DFT results

At the r2SCAN+U and HSE06 level, Sr2VO4 (strontium vanadium oxide) (No. 14) shows a total (electronic + ionic) dielectric constant of 14.5. At the r²SCAN level, HfTi2Pd4Sb4 (hafnium titanium palladium antimonide) (No. 121) shows a total (electronic + ionic) dielectric constant of 22.9. At the r2SCAN and r2SCAN+rVV10 level, Rb2Ga2P2S9 (Pmn21) shows a total (electronic + ionic) dielectric constant of 6.2. At the r²SCAN level, ScSnTaO6 (scandium tin tantalum oxide) (No. 102) shows a total (electronic + ionic) dielectric constant of 22.2. At the r2SCAN and HSE06 level, Ba2IrO5 (barium iridium oxide) (No. 62) shows a total (electronic + ionic) dielectric constant of 19.4. At the PBEsol+U level, NiSnF6 (R-3) shows a total (electronic + ionic) dielectric constant of 5.2. According to r2SCAN+U and HSE06, CaMn2O4 (calcium manganese oxide) (No. 57) has a total (electronic + ionic) dielectric constant of 14.9. At the r2SCAN and HSE06 level, plutonium(III) orthophosphate monazite shows a total (electronic + ionic) dielectric constant of 12.2.